First-principles data

SevenNet-l3i5 (machine-learned potential) run on Cd4SSeTe2 in P-4m2, No. 115 finished: volume = 32 Å³/atom
hybrid DFT (HSE06) run on Ir3AgCu2Al2 in Pmmm finished: volume = 14 Å³/atom
DFT (PBEsol) run on Co2FeSi in Fm-3m finished: lattice constant a = 5.545 Å, density = 7.863 g/cm³, mean distance to the nearest neighbour = 2.401 Å, shortest distance from Co to its first shell of neighbours = 2.401 Å, longest distance from Co to its first shell of neighbours = 2.401 Å; vs measured: a = 5.64 Å (bulk)
SevenNet-0 (machine-learned potential) run on RuFeCo4 in Pmmm, No. 47 finished: formation energy = 0.1 eV/atom
MACE-MPA-0+D3(BJ) (machine-learned potential) run on Al5Sb3As2 in C2, No. 5 finished: formation energy = -0.2 eV/atom
DFT (r2SCAN) run on PdNi5Te6Se2 in R3m, No. 160, at 0.5 GPa finished: lattice constant a = 7.414 Å, lattice constant c = 18.57 Å, density = 7.458 g/cm³, mean distance to the nearest neighbour = 2.461 Å, shortest distance from Pd to its first shell of neighbours = 2.442 Å, longest distance from Pd to its first shell of neighbours = 2.571 Å
MACE-MPA-0 (machine-learned potential) run on BaPtTeO6 in P312, No. 149 (remark: without LO-TO splitting) finished: highest zone-center phonon frequency = 602 cm-1
DFT (PBEsol) run on GeSnSTe in P2/m, No. 10 finished: volume = 25 Å³/atom